Simulation summary

r²SCAN with semicore states gives an O atom (bonded to 1 In, 2 Ga and 1 Zn at 1.84 to 2.22 Å) in amorphous phase of InGaZnO$_{4}$ (3 K/ps quench) (pristine structure from quench run 4) (remark: such values missed their lab check; a learned potential made the glass) a ¹⁷O C_Q of 1.93 MHz.